Calculated properties

Task: estimate the r2SCAN result for TeO3 [R-3c].
Answer: formation energy -0.93 eV atom⁻¹
When TeO3 (R-3c) is measured, the formation enthalpy is -352 kJ/mol, or -0.911 eV/atom.

Task: estimate the Boltzmann equation in PET-MAD, on a structure that the potential relaxed and DFT didn't result for Fe3Ga2Si3 [P-1, triclinic] (temperature: 300).
Answer: orientationally averaged κph at room temperature from the BTE with MLIP force constants 6.90 W m-1 K-1, κL along the highest-κL direction (BTE, MLIP, 300 K) 7.63 W m-1 K-1, LTC in the most thermally resistive direction at room temperature from the phonon Boltzmann equation with MLIP force constants 5.95 W m-1 K-1, anisotropy factor κ_lat(max)/κ_lat(min) at room temperature from the BTE with MLIP force constants 1.28, average isotopically pure lattice thermal conductivity at room temperature (BTE, machine-learning potential) 7.00 W m-1 K-1 and mean relative phonon linewidth at room temperature (BTE, machine-learning potential) 0.96 %

Task: estimate the HSE06 result for rutile-type silicon dioxide.
Answer: HSE06 lattice thermal conductivity along the most conductive direction at room temperature 125.69 W m-1 K-1

Q: What does r2SCAN give for Sr4Sn3O10 [I4/mmm]?
A: The K0 is 147 GPa.

Task: estimate the r2SCAN+U result for AlB2MoO6 [R-3, rhombohedral] (remark: without LO-TO splitting).
Answer: ω_max(Γ) 1269 cm^-1

Task: estimate the r2SCAN result for the (001) surface of Rb4Pt3S5 [Fmmm].
Answer: γ_surf 0.19 J/m2

Task: estimate the HSE06 result for GeSi4Sn [P-3m1, trigonal].
Answer: calculated smallest direct gap 0.75 eV

Q: What does r2SCAN give for Ag2Au3Rb [Cmmm, orthorhombic]?
A: The r2SCAN square-wire resistivity ρ (w = 8 nm, T = 300 K) is 18.8 μΩ-cm.